First-principles data

[HSE06] K₂MgFeH₆ (space group No. 225): computed E_g (direct) = 3.12 eV
[DD-r²SCANH with spin-orbit coupling] Cs₂CaBr₄ (space group No. 139): computed E_gap = 7.3 eV
[r2SCAN] SiAsH (space group No. 148): computed E_g (direct) = 2.65 eV
[r2SCAN] K2Ni(CN)2 (space group I4/mmm): ρ = 2.14 g/cm3, energy above the convex hull of competing phases = 135 meV/atom, E_coh = 4.74 eV/atom